Computed values

crystal  space group  system  functional  remark  result
GaB₃N₄  #44  at 6 GPa  r2SCAN+D4  -  volume per atom 9.3 Å³ per atom
LiSc2CSn  P4/mmm  -  PBEsol  -  spectral reflectance at 589 nm 42.43 %; refractive index n (λ = 589 nm) 2.647; k (589 nm) 2.256; refractive index n (λ = 193 nm) 1.393; k (193 nm) 1.521
Ba3OsSb2O6  P-3m1  -  LDA  doubtful: it includes the strain energy of another functional's geometry  E_form -1.94 eV per atom
Hf₂MoPb  #123  -  OFR2  -  calculated energy band gap 0.00 eV
Sn₄Mg₂S₃Se₃  #12  at 6 GPa  PBEsol  -  electronic density of states near the Fermi level (within about 0.4 eV) 0.082 states/eV per atom
La₂Ag₂Cu  #12  -  PET-MAD-S 1.6 (machine-learned potential)  without LO-TO splitting  highest optical phonon frequency at Γ 169 cm⁻¹
InGe2Te3  Immm  +3% biaxial strain in the (001) plane  r²SCAN  -  lattice parameter a 4.416 Å; b-axis lattice constant 6.187 Å; length of lattice vector c 12.67 Å; mass density 6.169 g/cm3; average nearest-neighbour interatomic distance 3.023 Å; d_min(Ge–first shell) 2.999 Å
magnesium antimonate  #113  -  SevenNet-0 (machine-learned potential)  -  second-order elastic constant C44 65.85 GPa; νH 0.286; isotropic aggregate VP 6.621 km/s; aggregate shear-wave velocity VS 3.627 km/s; elastic Debye temperature θD 526.0 K
FeIr₄Ni₂Pd  #6  -  r²SCAN  -  volume per atom 13.4 Å³ per atom
RbNaAg2Se2  C2/m  -  r2SCAN+D3(BJ)-ATM  -  E_form -0.64 eV per atom
Ba₂SrRu₃O₉  #166  -  r²SCAN  -  E_form -2.04 eV per atom
C₄H₄O₂  #4  -  LDA  -  me* 1.35 m0